DFT results

Calculations on cubic Ag4Ta3NbO12 (Im-3m) with r²SCAN+rVV10 (remark: doubtful: the cell and its end members may not have kept one structure) yield an energy of mixing ΔE_mix (reference states: AgTaO3 and AgNbO3, both in space group Pm-3m) of 0.257 meV per atom.
Calculations on cubic Ag4TaNb3O12 (Im-3m) with DFT-PBEsol (remark: doubtful: the cell and its end members may not have kept one structure) yield an energy of mixing ΔE_mix (reference states: AgTaO3 and AgNbO3, both in space group Pm-3m) of 0.230 meV per atom.